Calculated properties

Within r2SCAN meta-GGA, the Ti$_{3}$Rh (001) surface (space group No. 63) (4.4 Å slab) is found to have a density of states within about 0.2 eV of the Fermi level of 1.406 states/eV per atom. Within r2SCAN meta-GGA, the Ta$_{2}$Ru$_{3}$IrAl$_{2}$ (110) surface (space group No. 99) (4.3 Å slab) is found to have a density of states within about 0.2 eV of the Fermi level of 0.683 states/eV per atom. Within MS-B86bl, Cu$_{2}$Al (space group No. 164) is found to have a density of states within about 0.2 eV of the Fermi level of 0.221 states/eV per atom. Within WC, Ni$_{2}$AuSn$_{4}$ (space group No. 166) is found to have a density of states within about 0.2 eV of the Fermi level of 0.386 states/eV per atom. Within HSE06 hybrid DFT, the Cu$_{7}$In$_{6}$ (10-11) surface (space group No. 166) (13.3 Å slab) is found to have a density of states within about 0.2 eV of the Fermi level of 0.238 states/eV per atom. the Sc$_{5}$Sb$_{4}$S (100) surface (space group No. 139) (6.0 Å slab) was studied in DFT (PBEsol), where its density of states within about 0.2 eV of the Fermi level equals 0.699 states/eV per atom. the HfTi$_{2}$N (100) surface (space group No. 65) (6.8 Å slab) was studied in r2SCAN meta-GGA, where its density of states within about 0.2 eV of the Fermi level equals 1.009 states/eV per atom. Within DFT (PBEsol), EuRh2Ge2 (space group I4/mmm) is found to have a density of states within about 0.2 eV of the Fermi level of 1.021 states/eV per atom, a spin polarisation near the Fermi level of 65.48 % and a largest spin moment on one atom of 6.730 μB. Within DFT (PBEsol), the (110) surface of Rh4Al (space group I4/m) (16.9 Å film) is found to have a density of states within about 0.2 eV of the Fermi level of 1.137 states/eV per atom. Within DFT-LDA, the Zr$_{4}$In$_{2}$N (110) surface (space group No. 141) (7.8 Å slab) is found to have a density of states within about 0.2 eV of the Fermi level of 1.007 states/eV per atom. A sheet of Hf2TiTe6 (space group R-3) (1 layer) was studied in r²SCAN+D3(BJ)-ATM+SOC (remark: doubtful: the k-mesh, or the interpolation on it, may be too coarse), where its density of states within about 0.2 eV of the Fermi level equals 0.374 states/eV per atom. Within r2SCAN meta-GGA, a film with its surfaces parallel to the (11-20) planes of KZrTe$_{2}$ (thickness: approx. 8 Å, indexing: ordered cell, substitution: Na for outermost K) is found to have a density of states within about 0.2 eV of the Fermi level of 0.564 states/eV per atom. Within mBEEF, Ru$_{2}$IrSi$_{3}$ (space group No. 123) is found to have a density of states within about 0.2 eV of the Fermi level of 0.451 states/eV per atom. Within DFT (PBEsol), MgYScAl (space group F-43m) is found to have a density of states within about 0.2 eV of the Fermi level of 0.638 states/eV per atom, a mean Fermi velocity of 3.157 10⁵ m/s, a shear modulus (Hill average) of 39.91 GPa, a Young's modulus (Hill average) of 98.68 GPa, an elastic constant C11 of 86.04 GPa and an elastic constant C12 of 50.57 GPa. Within HSE06 hybrid DFT, the (001) surface of Mg2LaY2 (space group Cmcm) (11.0 Å film) is found to have a density of states within about 0.2 eV of the Fermi level of 0.992 states/eV per atom. The (010) surface of Ca3Al2Si2 (space group Immm) (11.1 Å film) was studied in HSE12, where its density of states within about 0.2 eV of the Fermi level equals 0.320 states/eV per atom. the Ti$_{4}$N$_{5}$ (100) surface (space group No. 87) (6.6 Å slab) was studied in r2SCAN meta-GGA, where its density of states within about 0.2 eV of the Fermi level equals 0.227 states/eV per atom. Within r2SCAN meta-GGA, the Heusler MnPd$_{2}$Sn (110) surface (6.7 Å slab) is found to have a density of states within about 0.2 eV of the Fermi level of 0.379 states/eV per atom and a largest spin moment on one atom of 4.482 μB. Within DFT (PBEsol), the Ba$_{3}$MnSb$_{2}$O$_{6}$ (10-10) surface (space group No. 164) (15.0 Å slab) is found to have a density of states within about 0.2 eV of the Fermi level of 0.173 states/eV per atom and a spin polarisation near the Fermi level of 23.60 %. Within r2SCAN meta-GGA, the LaSc$_{2}$Al$_{3}$ (110) surface (space group No. 123) (9.8 Å slab) is found to have a density of states within about 0.2 eV of the Fermi level of 0.505 states/eV per atom. the Ir$_{3}$Rh (111) surface (space group No. 221) (13.2 Å slab) was studied in r2SCAN meta-GGA (remark: doubtful), where its density of states within about 0.2 eV of the Fermi level equals 1.106 states/eV per atom. the Ru$_{5}$Co (10-10) surface (space group No. 155) (5.3 Å slab) was studied in DFT (PBEsol) (remark: doubtful), where its density of states within about 0.2 eV of the Fermi level equals 1.507 states/eV per atom, its spin polarisation near the Fermi level equals -3.82 % and its largest spin moment on one atom equals 1.539 μB. ZrNiAuAl (space group No. 164) was studied in r²SCAN+SOC, where its density of states within about 0.2 eV of the Fermi level equals 0.460 states/eV per atom. The (100) surface of Pt2CuIn (space group I4/mmm) (6.0 Å film) was studied in HSE12s, where its density of states within about 0.2 eV of the Fermi level equals 0.221 states/eV per atom.